DFT results

Crystal, Space group, Theory, Remark, Formation energy from the elements [eV atom⁻¹]
Mg4Pt5Cu, P4/mmm, HSE06, doubtful: it includes the strain energy of another functional's geometry, -0.83